Computed values

MgZrRhPt [F-43m, cubic] was studied in r2SCAN, where its 400–700 nm absorption cross section per volume of a sphere in water in the small-particle limit equals 17 μm²/μm³ and its 700–1350 nm absorption cross section per volume of a sphere in water in the small-particle limit equals 8.2 μm²/μm³. Within r2SCAN, Ba2ScCmO6 [Fm-3m, cubic] is found to have a 400–700 nm absorption cross section per volume of a sphere in water in the small-particle limit of 5.0 μm²/μm³ and a 700–1350 nm absorption cross section per volume of a sphere in water in the small-particle limit of 14 μm²/μm³. Within r2SCAN, SrPd12B6 [R-3m, rhombohedral] is found to have a 400–700 nm absorption cross section per volume of a sphere in water in the small-particle limit of 19 μm²/μm³ and a 700–1350 nm absorption cross section per volume of a sphere in water in the small-particle limit of 5.5 μm²/μm³. Cu7In3 [P-1, triclinic] was studied in r2SCAN, where its 400–700 nm absorption cross section per volume of a sphere in water in the small-particle limit equals 13 μm²/μm³ and its 700–1350 nm absorption cross section per volume of a sphere in water in the small-particle limit equals 3.9 μm²/μm³. LaAu3Bi [Cmcm, orthorhombic] was studied in r2SCAN, where its 400–700 nm absorption cross section per volume of a sphere in water in the small-particle limit equals 21 μm²/μm³ and its 700–1350 nm absorption cross section per volume of a sphere in water in the small-particle limit equals 5.0 μm²/μm³. Within r2SCAN, Mg3Au4Sn [Im-3m] is found to have a 400–700 nm absorption cross section per volume of a sphere in water in the small-particle limit of 8.6 μm²/μm³ and a 700–1350 nm absorption cross section per volume of a sphere in water in the small-particle limit of 1.5 μm²/μm³. HfIrPt [Cmcm, orthorhombic] was studied in r2SCAN, where its 400–700 nm absorption cross section per volume of a sphere in water in the small-particle limit equals 12 μm²/μm³ and its 700–1350 nm absorption cross section per volume of a sphere in water in the small-particle limit equals 4.8 μm²/μm³. La3Ga5TaO14 [P321, trigonal] was studied in r2SCAN, where its 400–700 nm absorption cross section per volume of a sphere in water in the small-particle limit equals 1.8 μm²/μm³ and its 700–1350 nm absorption cross section per volume of a sphere in water in the small-particle limit equals 6.9 μm²/μm³.